Calculated properties

- Rb2CaZn2S4 [C2/m]: DFT-HSE06 calculated density 3.405 g/cm^3, mean nearest-neighbour (NN) spacing 2.617 Å, lattice constant a 15.45 Å, unit-cell parameter b 4.015 Å, cell parameter along the c axis 7.830 Å, lattice angle β of the conventional cell 109.3 deg
- In7Te [Fm-3m], neutral N interstitial, 32-atom cell, Te-rich: DFT-HSE06 (remark: doubtful: it includes the strain energy of another functional's geometry) ΔE_f 2.08 eV
- V3W2Al [P4/mmm], (110) facet, 8.8 Å film: DFT-PBEsol surface energy σ 2.77 J/m2
- Ga2O3 (gallium oxide) [Pbcn], (010) facet, 5.0 Å film: DFT (LDA) theoretical bandgap energy 1.28 eV; vs lab value: bulk Ga2O3 (β, C2/m): optical gap = 4.55 eV (single crystal, (010) face, UV transmission)
- ordered Rb0.5K0.5N2 [C2/m], (010) facet, 4.4 Å film: DFT-PBEsol surface energy σ 0.27 J/m2
- V5Mo3 [P4/mmm]: MACE-MPA-0 (machine-learned potential) C44 29.68 GPa, Poisson's ratio (Voigt–Reuss–Hill average) 0.398, v_L (polycrystal) 6.253 km s⁻¹, transverse wave speed c_T in a polycrystalline solid 2.579 km s⁻¹, Θ_D (elastic) 357.8 K
- Y5Ge3O [P63/mcm], S substituting for O, 1 in 4: WC mean density of states in a window of roughly ±0.4 eV centred on E_F 0.443 states/eV per atom
- Rb2AgBr3Cl [Amm2]: LAK (remark: doubtful: it includes the strain energy of another functional's geometry) ΔH_f -1.49 eV per atom
- YSc2InN [P4/mmm], neutral Y-on-Sc antisite, 30-atom cell, from the pure elements: PET-OMat-S (machine-learned potential) ΔE_f 0.22 eV
- ordered Hg0.5Zn0.5Se0.5Te0.5 [Pmn21], (110) facet, 7.7 Å film: r²SCAN+SOC theoretical bandgap energy 1.50 eV
- ThSi2-type yttrium disilicide [I41/amd], Ga on the Si site, 1 in 36: DFT-PBEsol mean density of states in a window of roughly ±0.4 eV centred on E_F 0.423 states/eV per atom
- BaAuSn [P-6m2], (11-20) facet, 12.2 Å film: DFT-HSE06 theoretical bandgap energy 0.00 eV
- Ir4Co5 [I4/mmm], (110) surface, 11.0 Å film: DFT-r2SCAN work function Φ 4.78 eV
- CaMg2Pt [Pnma], Li substituting for Mg, 1 in 16: DFT-r2SCAN lattice constant a 7.900 Å, unit-cell parameter b 7.930 Å, cell parameter along the c axis 5.660 Å, average nearest-neighbor distance at the 12-coordinate dopant site 3.145 Å, ΔV/V (per-atom volumes) -0.434 %
- Rh3Co7 [Cm], Pt on the Rh site (next to 10 Co and 2 Rh), 1 in 9: DFT-PBEsol (remark: doubtful: it relaxed to a cell whose proportions differ from the given one's by over 8%) mean density of states in a window of roughly ±0.4 eV centred on E_F 1.145 states/eV per atom, spin polarisation in the vicinity of the Fermi level -19.20 %, net spin magnetization integrated over the cell 40.18 μB, largest local spin magnetic moment μ_spin 1.807 μB
- SrTa2O6 (strontium metatantalate) [P-31m], (11-20) facet, 10.6 Å film: DFT-r2SCAN ionization potential (IP) 7.96 eV